DFT results

r2SCAN predicts that the (001) surface of Nb2PdTe6 (space group C2/m) has a work function φ of 5.0 eV.
r2SCAN+rVV10 gives the (021) surface of Ba6Ag2Zn (space group Fmmm) a work function φ of 2.6 eV.
PBEsol predicts that the (001) surface of Zr2Tc2C3 (space group C2/m) has a work function φ of 4.5 eV.
r2SCAN gives the (10-14) surface of Hf4CN3 (space group R-3m) a work function φ of 3.5 eV.
r2SCAN predicts that the (10-12) surface of Y3Ta3OsIr4PtSb6 (space group P-62m) has a work function φ of 3.8 eV.
r2SCAN gives the hP6-tungsten diboride(101̄0) surface a work function φ of 4.3 eV.
PBEsol predicts that the (110) surface of ScTiRu2 (space group P4/mmm) has a work function φ of 4.2 eV.
r2SCAN predicts that the (110) surface of RaAu (space group Pm-3m) has a work function φ of 2.3 eV.